Task: estimate the PBEsol on HSE06 geometries result for Ta on Zr's site next to a vacancy of O in monoclinic ZrO2 (space group P21/c) (charge 0, spin 1/2, on the O site with 4 Zr at a mean 2.21 Å, about C1 symmetry, nucleus: Zr with 6 O at 2.04 to 2.31 Å, 3.32 Å from the atom with the most spin) (remark: not checked against measurements).
Answer: quadrupole interaction constant eQV_zz/h for zirconium-91 -26.3 MHz